Calculated properties

Ba0.5Pb0.5Zr0.25Hf0.75O3–SrZrO3 heterointerface grown on SrZrO3(001) | a dielectric-dependent hybrid + SOC (remark: this method failed a lab check: barrier for electrons) | conduction band offset of SrZrO3 with respect to Ba0.5Pb0.5Zr0.25Hf0.75O3: 0.804 eV
Ge0.65625Si0.34375–Ge0.875Si0.125 heterointerface grown on Ge(001) | HSE06 + SOC | conduction band offset of Ge0.875Si0.125 with respect to Ge0.65625Si0.34375: 0.197 eV | valence band offset of Ge0.65625Si0.34375 with respect to Ge0.875Si0.125: -0.123 eV | calculated band gap E_g of Ge0.65625Si0.34375: 0.737 eV | calculated band gap E_g of Ge0.875Si0.125: 0.811 eV
AlSb0.25As0.75–Al0.25In0.75As heterointerface grown on InP(001) | HSE06 + SOC | conduction band offset of Al0.25In0.75As with respect to AlSb0.25As0.75: -0.538 eV | valence band offset of AlSb0.25As0.75 with respect to Al0.25In0.75As: -0.0836 eV | calculated band gap E_g of AlSb0.25As0.75: 1.50 eV | calculated band gap E_g of Al0.25In0.75As: 0.878 eV
Zn0.625Cd0.375S0.5625Se0.4375–AlP0.3125As0.6875 heterointerface grown on Ge(110) | HSE06 + SOC (remark: this method failed a lab check: barrier for electrons) | conduction band offset of AlP0.3125As0.6875 with respect to Zn0.625Cd0.375S0.5625Se0.4375: 0.379 eV
AlSb–Ga0.8125Al0.1875Sb heterointerface grown on GaSb(001) | HSE06 + SOC | conduction band offset of Ga0.8125Al0.1875Sb with respect to AlSb: -0.292 eV | valence band offset of AlSb with respect to Ga0.8125Al0.1875Sb: -0.364 eV | calculated band gap E_g of AlSb: 1.46 eV | calculated band gap E_g of Ga0.8125Al0.1875Sb: 0.800 eV
La0.5Bi0.5Sc0.5Y0.5O3–SrHfO3 heterointerface grown on SrHfO3(001) | a dielectric-dependent hybrid + SOC (remark: this method failed a lab check: barrier for electrons) | conduction band offset of SrHfO3 with respect to La0.5Bi0.5Sc0.5Y0.5O3: 1.39 eV
Ga0.5In0.5P–AlP heterointerface grown on GaAs(001) | HSE06 + SOC | conduction band offset of AlP with respect to Ga0.5In0.5P: -0.471 eV | valence band offset of Ga0.5In0.5P with respect to AlP: 0.417 eV | calculated band gap E_g of Ga0.5In0.5P: 1.94 eV | calculated band gap E_g of AlP: 1.89 eV
GaSb0.875P0.125–Mg0.375Cd0.625Se heterointerface grown on GaSb(110) | HSE06 + SOC (remark: this method failed a lab check: barrier for electrons) | conduction band offset of Mg0.375Cd0.625Se with respect to GaSb0.875P0.125: -0.203 eV
Si0.4375Ge0.5625/Si0.90625Ge0.09375 on Si0.90625Ge0.09375(001) | HSE06 + SOC | conduction band offset of Si0.90625Ge0.09375 with respect to Si0.4375Ge0.5625: -0.183 eV | valence band offset of Si0.4375Ge0.5625 with respect to Si0.90625Ge0.09375: 0.484 eV | calculated band gap E_g of Si0.4375Ge0.5625: 0.778 eV | calculated band gap E_g of Si0.90625Ge0.09375: 1.08 eV
KNb0.25Ta0.75O3–PbHfO3 heterointerface grown on PbHfO3(001) | a dielectric-dependent hybrid + SOC (remark: this method failed a lab check: barrier for electrons) | conduction band offset of PbHfO3 with respect to KNb0.25Ta0.75O3: 0.878 eV